| compound | symmetry | method | modulus of rigidity (G) [GPa] | modulus of elasticity [GPa] |
|---|---|---|---|---|
| hexagonal W2Co3Ru3 | P-6m2 | r2SCAN | 140 | 357 |
| triclinic K2CoCr4O14·2H2O | P-1 | r2SCAN+U | 12 | 30 |